First-principles data

formula  space group  system  theory  D(E) averaged from about 0.2 eV below to about 0.2 eV above E$_F$ [states/eV per atom]
ZrNi$_4$P$_2$  P4$_2$/mnm, No. 136  (001) surface plane, film thickness 8.9 Å  vdW-DF3-opt2  0.761